Calculated properties

PBEsol on HSE06 geometries predicts that Cl on Si's site in diamond cubic Si (space group Fd-3m) (charge +2, spin 1/2, about C2v symmetry, nucleus: Si with 4 Si at 2.35 to 2.37 Å, 3.54 Å from the atom with the most spin, mean of 2 alike) (remark: another electronic state than HSE06's) has a net spin on the atom (in its Voronoi cell) of 0.006 electrons.
ωB97M-V//ωB97X-D3(BJ) gives the gas-phase protolysis Pt(CH3)2(cod) + N2H4 → Pt(NH2NH)(CH3)(cod) + CH4 (cod: 1,5-cyclooctadiene) (remark: this method missed its lab check on activation energies) an activation enthalpy at 298 K (from separated reactants, singlet path) of 147.4 kJ/mol.